Calculated properties

FeCo$_{3}$Ge (iron cobalt germanide) (space group Cmcm) (P = 4 GPa) was studied in vdW-DF2, where its density of states within about 0.2 eV of the Fermi level equals 0.769 states/eV per atom, its spin polarisation near the Fermi level equals -38.45 % and its largest spin moment on one atom equals 2.610 μB.
ZrNbC (zirconium niobium carbide) (space group P$\bar{3}$m1) was studied in MN12-SX, where its density of states within about 0.4 eV of the Fermi level equals 0.441 states/eV per atom.
Pd3SeS5 (space group R3) was studied in PBEsol+DMFT, where its largest lasting moment of a d shell in the paramagnet equals 0.038 μB, its largest instantaneous moment of a d shell equals 0.998 μB and its mass enhancement of the quasiparticles equals 1.039.
Within LDA, ThMn$_{2}$Si$_{2}$ (thorium manganese silicide) (space group I4/mmm) (magnetic ordering: UUD) (remark: doubtful: it includes the strain energy of another functional's geometry) is found to have an energy relative to the parallel start of -16.92 meV per Mn atom.
In$_{2}$GaAl$_{2}$P$_{5}$ (indium gallium aluminum phosphide) (space group I$\bar{4}$m2) was studied in PBEsol, where its transverse speed of sound in a polycrystal equals 3.259 km/s and its elastic Debye temperature equals 384.4 K.
the W-Fe-Ir compound WFeIr$_{2}$ (space group P4/mmm) (fixed NbFeIr$_{2}$ cell) was studied in PBEsol, where its net magnetic moment equals 0.00 μB/atom.
Within PBEsol, V$_{2}$Mn$_{3}$CoGe$_{2}$ (vanadium manganese cobalt germanide) (space group R3m) is found to have a lowest optical phonon at the zone centre (negative if imaginary) of 157.2 cm⁻¹.
Mg2Cd5STe6 (space group Cm) (+2% uniaxial strain along [010], other dimensions held) was studied in HSE06, where its calculated smallest direct gap equals 1.769 eV.
Within HSE06, the Fe-Ga-Al compound Fe$_{6}$Ga$_{2}$Al (space group C2/m) (remark: doubtful: it includes the strain energy of another functional's geometry) is found to have a formation energy of -0.12 eV/atom.
Cs$_{2}$Li$_{4}$UO$_{6}$ (cesium lithium uranium oxide) (space group P$\bar{3}$m1) was studied in PBEsol, where its formation energy equals -2.17 eV/atom.
PtCuPS$_{2}$ (space group Cmc2$_{1}$) was studied in r2SCAN-L, where its formation energy equals -0.50 eV/atom.
Within SevenNet-0 (machine-learned potential), Zr$_{3}$N (zirconium nitride) (space group P6$_{3}$22) is found to have a bulk modulus of 136 GPa.
the Cr-Pt-Zn compound CrPt$_{12}$Zn$_{3}$ (space group P4/mmm) was studied in LDA (VWN), where its calculated band gap equals 0.00 eV.
Within HSE06+D3(BJ), IrSnS4 (space group P2/m) is found to have a volume of 18.0 Å³/atom.
Within PBEsol, the Mn-Fe compound MnFe (space group P$\bar{6}$m2) (P$\bar{6}$m2 configuration, 64% heteroatomic pairs) (remark: doubtful: the cells may be in different spin or electronic states, so their differences needn't come from the stated change) is found to have an energy relative to the P-3m1 order of 18.58 meV/atom.
Within optB86b-vdW+SOC, Heusler MnCo$_{2}$Sb is found to have a calculated band gap of 0.00 eV.
Within PBEsol, MnCoCl3I (space group P1) (remark: not the ground state; doubtful) is found to have a mean electron effective mass of 4.42 m_e.
MgCN2 (space group P63/mmc) was studied in PBEsol, where its volume equals 10.8 Å³/atom.
Ta3W2Co (space group Cmmm) was studied in PET-OMat-S (machine-learned potential), where its formation energy equals -0.09 eV/atom.
Within PBEsol+D3, Sr$_{2}$Zn$_{3}$Ga$_{4}$Si (strontium zinc gallium silicide) (space group P$\bar{4}$m2) (remark: doubtful: it includes the strain energy of another functional's geometry) is found to have a formation energy of -0.37 eV/atom.
Within HSE06, the Hf-Ru-Zn compound Hf$_{4}$Ru$_{5}$Zn (space group P4/mmm) is found to have a bulk modulus of 205 GPa.
the Mn-Pt-Ni compound MnPt$_{2}$Ni$_{3}$ (space group Pmmm) was studied in PBEsol, where its longest distance from Ni to its first shell of neighbours equals 2.708 Å.
Within r2SCAN, Hf$_{2}$CN$_{4}$ (space group P$\bar{3}$m1) (+3% (0001) biaxial strain) is found to have a mean electron effective mass of 0.92 m_e.
Within PBEsol, La$_{4}$Sc$_{3}$InO$_{12}$ (lanthanum scandium indium oxide) (space group P$\bar{1}$) is found to have a volume of 13.3 Å³/atom.
Within TASK, InAl$_{4}$N$_{2}$P$_{3}$ (space group I$\bar{4}$m2) is found to have a calculated band gap of 0.37 eV.
the Pd-Zn compound PdZn$_{8}$ (space group I4/mmm) (fixed PdAu$_{8}$ cell) was studied in LDA, where its density of states within about 0.2 eV of the Fermi level equals 0.378 states/eV per atom.
Within B1WC, Ba$_{3}$ZnSe$_{4}$ (barium zinc selenide) (space group R$\bar{3}$c) (uniaxially strained by +0.8% along [0001]) is found to have a calculated smallest direct gap of 2.757 eV and a median energy of the optical transitions of 6.500 eV.
Within r2SCAN, the Zr-Cd-Pb compound Zr$_{5}$CdPb$_{3}$ (space group P6$_{3}$/mcm) (+1% (0001) biaxial strain) is found to have a calculated band gap of 0.00 eV.
Mg3Y3RhCuZn (space group P-62c) (+3.38% shear strain between [1-100] and [11-20]) was studied in r2SCAN, where its calculated band gap equals 0.00 eV.
Within PET-OMat-S (machine-learned potential), Pb8SSe7 (space group P-6m2) is found to have a lowest optical phonon at the zone centre (negative if imaginary) of 15.17 cm⁻¹.
Within PBEsol, HgInPTe (space group R3m) is found to have an elastic constant C33 of 98.96 GPa, an elastic constant C44 of 16.08 GPa, a Poisson's ratio (Hill average) of 0.331, a longitudinal speed of sound in a polycrystal of 3.432 km/s, a transverse speed of sound in a polycrystal of 1.724 km/s and an elastic Debye temperature of 186.2 K.
Within WC, Sr$_{3}$RuO$_{6}$ (strontium ruthenium oxide) (space group C2/m) (uniaxially strained by -1.5% along [100]) is found to have a net magnetic moment of 0.20 μB/atom.